Ag2SnSSe2(010) surface (space group Cmc2_1), film thickness 3.6 Å / LDA (remark: doubtful: it includes the strain energy of another functional's geometry) / surface energy σ 0.4 J/m^2
VWAsP(100) surface (space group Pmn2_1), film thickness 9.8 Å / r2SCAN+SOC (remark: doubtful: it includes the strain energy of another functional's geometry) / surface energy σ 2.0 J/m^2
PtCu8(001) surface (space group I4/mmm), film thickness 5.4 Å / MEAM (force field) / surface energy σ 1.5 J/m^2
Pd5CuGa6(010) surface (space group Cmmm), film thickness 6.5 Å / r2SCAN / surface energy σ 0.9 J/m^2
Ag7Zn2Ga2(010) surface (space group Imm2), film thickness 17.6 Å / PBEsol / surface energy σ 1.0 J/m^2
Au2SnSb(11-20) surface (space group R-3m), film thickness 6.1 Å / r2SCAN+SOC (remark: doubtful: it includes the strain energy of another functional's geometry) / surface energy σ 0.6 J/m^2
AuAsTe(100) surface (space group C2/m), film thickness 11.5 Å / r2SCAN / surface energy σ 0.4 J/m^2
VPd3(0001) surface (space group P6_3/mmc), film thickness 4.4 Å / PBEsol / surface energy σ 1.8 J/m^2
Ti2Pt2Pd (space group P4/mbm), (100) surface, 10.9 Å film / HISS+SOC (remark: doubtful: it includes the strain energy of another functional's geometry) / surface energy σ 2.6 J/m^2
LaRhSb2 (space group P4/nmm), (100) surface, 13.1 Å film / rev-vdW-DF2 (remark: doubtful: it includes the strain energy of another functional's geometry) / surface energy σ 0.9 J/m^2
TlHfSe2Cl(001) surface (space group P2_1/m), film thickness 8.5 Å / PBEsol / surface energy σ 0.1 J/m^2
MgScZr2(110) surface (space group P4mm), film thickness 11.1 Å / PET-MAD-S 1.6 (machine-learned potential) / surface energy σ 1.4 J/m^2
argutite (germanium dioxide), (100) face, film thickness 8.9 Å / LDA (remark: doubtful: it includes the strain energy of another functional's geometry) / surface energy σ 1.4 J/m^2
Hf2As(10-10) surface (space group P-62m), film thickness 18.7 Å / r2SCAN+SOC / surface energy σ 1.4 J/m^2
AgAuSn(110) surface (space group F-43m), film thickness 11.3 Å / PBEsol / surface energy σ 0.8 J/m^2
zeta′-Au5Sn(10-10) surface, film thickness 7.4 Å / MACE-MPA-0 (machine-learned potential) / surface energy σ 0.6 J/m^2
Ir2RhAl8(001) surface (space group Immm), film thickness 11.4 Å / r2SCAN+SOC (remark: doubtful: it includes the strain energy of another functional's geometry) / surface energy σ 1.8 J/m^2
TiWCr2N2 (space group P4mm), (110) surface, 4.1 Å film / r2SCAN / surface energy σ 2.1 J/m^2
V3B2(101) surface (space group P4/mbm), film thickness 6.6 Å / r2SCAN / surface energy σ 4.0 J/m^2
orthorhombic lanthanum ytterbium oxide(100) surface (space group Pnma), film thickness 12.0 Å / r2SCAN / surface energy σ 1.1 J/m^2
YInV2O8(100) surface (space group I-4m2), film thickness 10.5 Å / r2SCAN+D3(BJ)-ATM / surface energy σ 0.7 J/m^2
PdAuBi6 (space group R-3), (11-20) surface, 7.0 Å film / PBEsol (remark: doubtful: the cells may differ in a second way, such as a distortion that only some of them made, so their differences needn't come from the stated change) / surface energy σ 0.6 J/m^2
Ba3Pd2Ge4 (space group C2/m), (110) surface, 15.9 Å film / HSE12s (remark: doubtful: it includes the strain energy of another functional's geometry) / surface energy σ 0.7 J/m^2
ScZrZn3 (space group Cmcm), (010) surface, 12.7 Å film / HSE06 (remark: doubtful: it includes the strain energy of another functional's geometry) / surface energy σ 1.3 J/m^2
BaY2Ag3(110) surface (space group P4/mmm), film thickness 7.9 Å / r2SCAN+rVV10 (remark: doubtful: it includes the strain energy of another functional's geometry) / surface energy σ 1.0 J/m^2
FePd3Cu(001) surface (space group Cmcm), film thickness 7.7 Å / LDA (remark: doubtful: it includes the strain energy of another functional's geometry) / surface energy σ 2.2 J/m^2
Ta11Nb (space group Cmmm), (010) surface, 20.9 Å film / SevenNet-l3i5 (machine-learned potential) / surface energy σ 1.9 J/m^2
KTlO2(11-20) surface (space group R-3m), film thickness 8.6 Å / SevenNet-0 (machine-learned potential) / surface energy σ 0.5 J/m^2
LuVO3 (space group Pnma), (100) surface, 8.3 Å film / HSE06 / surface energy σ 1.5 J/m^2
LaRhGe(110) surface (space group I4_1md), film thickness 12.2 Å / r2SCAN / surface energy σ 1.1 J/m^2
Ca2Zn3(100) surface (space group Immm), film thickness 6.6 Å / PBEsol / surface energy σ 0.9 J/m^2
MnFe2Ni3(010) surface (space group Amm2), film thickness 3.4 Å / MEAM (force field) / surface energy σ 2.0 J/m^2